At the DFT (r2SCAN) level, AGGS (AgGaGeS4) in I-4 shows an rms vibrational amplitude of silver along a single axis at T = 298 K of 0.152 angstrom, an rms vibrational amplitude of gallium along a single axis at T = 298 K of 0.102 angstrom, an rms vibrational amplitude of germanium along a single axis at T = 298 K of 0.099 angstrom and an rms vibrational amplitude of sulfur along a single axis at T = 298 K of 0.111 angstrom. At the DFT (r2SCAN) level, Ba2NbWN5 in Cmc21 shows an rms vibrational amplitude of barium along a single axis at T = 298 K of 0.091 angstrom, an rms vibrational amplitude of niobium along a single axis at T = 298 K of 0.075 angstrom, an rms vibrational amplitude of tungsten along a single axis at T = 298 K of 0.067 angstrom and an rms vibrational amplitude of nitrogen along a single axis at T = 298 K of 0.091 angstrom. At the r2SCAN+rVV10 level, KTlHgSnTe4 in I222 shows an rms vibrational amplitude of potassium along a single axis at T = 298 K of 0.154 angstrom, an rms vibrational amplitude of thallium along a single axis at T = 298 K of 0.201 angstrom, an rms vibrational amplitude of mercury along a single axis at T = 298 K of 0.170 angstrom, an rms vibrational amplitude of tin along a single axis at T = 298 K of 0.122 angstrom and an rms vibrational amplitude of tellurium along a single axis at T = 298 K of 0.129 angstrom. According to r2SCAN+U, Mn3FeO8 in P63mc has an rms vibrational amplitude of manganese along a single axis at T = 298 K of 0.057 angstrom, an rms vibrational amplitude of iron along a single axis at T = 298 K of 0.061 angstrom and an rms vibrational amplitude of oxygen along a single axis at T = 298 K of 0.069 angstrom. At the r2SCAN+rVV10 level, Ga2TeS2 in Cc shows an rms vibrational amplitude of gallium along a single axis at T = 298 K of 0.108 angstrom, an rms vibrational amplitude of tellurium along a single axis at T = 298 K of 0.104 angstrom and an rms vibrational amplitude of sulfur along a single axis at T = 298 K of 0.120 angstrom. At the DFT (r2SCAN) level, Ag2BeGeS4 in I-4 shows an rms vibrational amplitude of silver along a single axis at T = 298 K of 0.156 angstrom, an rms vibrational amplitude of beryllium along a single axis at T = 298 K of 0.108 angstrom, an rms vibrational amplitude of germanium along a single axis at T = 298 K of 0.091 angstrom and an rms vibrational amplitude of sulfur along a single axis at T = 298 K of 0.105 angstrom. At the DFT (r2SCAN) level, BaPd(SeO3)2 in C2/c shows an rms vibrational amplitude of barium along a single axis at T = 298 K of 0.116 angstrom, an rms vibrational amplitude of palladium along a single axis at T = 298 K of 0.108 angstrom, an rms vibrational amplitude of selenium along a single axis at T = 298 K of 0.115 angstrom and an rms vibrational amplitude of oxygen along a single axis at T = 298 K of 0.143 angstrom. According to r2SCAN+rVV10, copper indium diselenide (CuInSe2) in P3m1 has an rms vibrational amplitude of copper along a single axis at T = 298 K of 0.149 angstrom, an rms vibrational amplitude of indium along a single axis at T = 298 K of 0.120 angstrom and an rms vibrational amplitude of selenium along a single axis at T = 298 K of 0.117 angstrom. At the r2SCAN+U level, Ni(O2)F in C2221 shows an rms vibrational amplitude of nickel along a single axis at T = 298 K of 0.087 angstrom, an rms vibrational amplitude of oxygen along a single axis at T = 298 K of 0.089 angstrom and an rms vibrational amplitude of fluorine along a single axis at T = 298 K of 0.095 angstrom. According to r2SCAN+rVV10, InAlTe3 in Cc has an rms vibrational amplitude of indium along a single axis at T = 298 K of 0.129 angstrom, an rms vibrational amplitude of aluminum along a single axis at T = 298 K of 0.123 angstrom and an rms vibrational amplitude of tellurium along a single axis at T = 298 K of 0.126 angstrom. At the DFT (r2SCAN) level, ordered CuIn0.5Al0.5SeS in C2 shows an rms vibrational amplitude of copper along a single axis at T = 298 K of 0.131 angstrom, an rms vibrational amplitude of indium along a single axis at T = 298 K of 0.104 angstrom, an rms vibrational amplitude of aluminum along a single axis at T = 298 K of 0.096 angstrom, an rms vibrational amplitude of selenium along a single axis at T = 298 K of 0.097 angstrom and an rms vibrational amplitude of sulfur along a single axis at T = 298 K of 0.097 angstrom. At the r2SCAN+rVV10 level, In3AsS3 in Cm shows an rms vibrational amplitude of indium along a single axis at T = 298 K of 0.130 angstrom, an rms vibrational amplitude of arsenic along a single axis at T = 298 K of 0.119 angstrom and an rms vibrational amplitude of sulfur along a single axis at T = 298 K of 0.143 angstrom.